| Compound | Case | Method | Remark | Distance from the attacked Ta to the leaving O [Å] | Distance from the attacked Ta to the molecule's O [Å] | Distance from the molecule's O to the transferred H [Å] | Distance from the leaving O to the transferred H [Å] |
|---|---|---|---|---|---|---|---|
| glassy Ta2O5 | reaction Ta-O + H2O → Ta-OH + H-O of one molecule with one Ta-O bond, at one 1.92 Å bond picked for a low product, with the attacked Ta bonded to 6 O, and the leaving O to 2 Ta at an angle of 143° to the bond, in the product | r²SCAN+rVV10 | a learned potential made the glass; other bonds change too; the attacked bond doesn't fully break | 2.12 | 2.07 | 2.97 | 0.98 |